PBEsol run on Ba2Ti2PN3 (space group Imma) finished: volume = 17.6 Å³/atom
MACE-MPA-0 (machine-learned potential) run on Ca2IrNi4Sb3 (space group C222), Ag replacing Ni (site 3 of 3), substitution level 1/12 finished: substitution energy = 0.66 eV
PBEsol+DMFT run on Cu2FeSiSe4 (space group Fmm2) finished: largest lasting moment of a d shell in the paramagnet = 3.770 μB, largest instantaneous moment of a d shell = 3.816 μB
PBEsol run on Ca2Pd3GaGe4 (space group P-4m2), Cd substituting for Ga, 1 in 4 finished: density of states within about 0.4 eV of the Fermi level = 0.399 states/eV per atom